First-principles data

At the r2SCAN + T-matrix level, Na_i in 2H-AlN (charge state +1) (remark: not checked against measurements; the defect's scattering is probably a little low; a charged defect's resonance can depend on the cell's size) shows a lowest phonon resonance frequency (sharp or broad resonance) in the scattering phase shifts of 7.2 THz.
According to HSE06 (partly with r2SCAN force constants) + T-matrix, Mn on In's site in bixbyite In2O3 [Ia-3] (C2-symmetric In site, charge +2, 2 unpaired electrons) (remark: not checked against measurements; the defect's scattering is probably a little low; a charged defect's resonance can depend on the cell's size; leaves out scattering by the defect's spin or reorientation) has a lowest phonon resonance frequency (sharp or broad resonance) in the scattering phase shifts of 3.1 THz.
According to HSE06 (partly with r2SCAN force constants) + T-matrix, W on Si's site in zinc-blende GeSi [F-43m] (ordered model, charge -1, 1 unpaired electron) (remark: not checked against measurements; leaves out scattering by the defect's spin or reorientation; from a small supercell, whose images affect the defect strongly; the real, disordered material conducts heat much less well; the force constants are rough) has a lowest phonon resonance frequency (sharp or broad resonance) in the scattering phase shifts of 2.1 THz.
At the r2SCAN + T-matrix level, Mn_In in ZnInGaO4 (zinc indium gallium oxide) [R3m, No. 160] (ordered model, q = +1, spin moment 3 μ_B) (remark: not checked against measurements; the defect's scattering is probably a little low; a charged defect's resonance can depend on the cell's size; leaves out scattering by the defect's spin or reorientation; the change in the bonds probably reaches beyond the atoms calculated; the real, disordered material conducts heat much less well) shows a lowest phonon resonance frequency (sharp or broad resonance) in the scattering phase shifts of 2.6 THz.
According to HSE06 (partly with r2SCAN force constants) + T-matrix, Pb_C in 4H-SiC (4H structure, h site of the C sublattice, charge-neutral defect) (remark: not checked against measurements; from a small supercell, whose images affect the defect strongly) has a lowest phonon resonance frequency (sharp or broad resonance) in the scattering phase shifts of 3.0 THz.
At the PBEsol (partly with r2SCAN force constants) + T-matrix level, Co_B in cubic BN (charge-neutral, N↑ − N↓ = 2) (remark: not checked against measurements; leaves out scattering by the defect's spin or reorientation; rough, as its electronic state depends on the k-points; the force constants are rough; sensitive to a small gap between the defect's levels) shows a lowest phonon resonance frequency (sharp or broad resonance) in the scattering phase shifts of 5.6 THz.
According to HSE06 (partly with r2SCAN force constants) + T-matrix, Ta_Sn in rutile SnO2 [P42/mnm, No. 136] (charge state +1) (remark: not checked against measurements; the defect's scattering is probably a little low; a charged defect's resonance can depend on the cell's size) has a lowest phonon resonance frequency (sharp or broad resonance) in the scattering phase shifts of 2.6 THz.